At the hybrid DFT (HSE06) level, N on O's site near the interface of SiO2 on the polar faces of Al0.25Ga0.75N (1.2 Å into the amorphous SiO2 from interface 2, the N face, (000-1), of Al0.25Ga0.75N against SiO2, at a site bonded to 2 Si) (remark: one site in one model; a metastable level; this method missed its lab check) shows a transition level above valence band of Al0.25Ga0.75N (0/-1) of 1.84 eV, a transition level below conduction band of Al0.25Ga0.75N (0/-1) of 1.88 eV, a transition level above valence band of amorphous SiO2 (0/-1) of 2.70 eV and a transition level below conduction band of amorphous SiO2 (0/-1) of 4.77 eV.